Simulation summary

Q: What does DFT-PBEsol give for Ba4PIBr4 [Cm] (remark: doubtful: the cell and its end members may not have kept one structure)?
A: The formation energy referenced to the C2/m phases of Ba4PI5 and Ba4PBr5 is 4.211 meV atom⁻¹.

Task: estimate the DFT (LDA) result for Ba4PI2Br3 [Cm] (remark: doubtful: it includes the strain energy of another functional's geometry).
Answer: formation energy referenced to the C2/m phases of Ba4PI5 and Ba4PBr5 10.35 meV atom⁻¹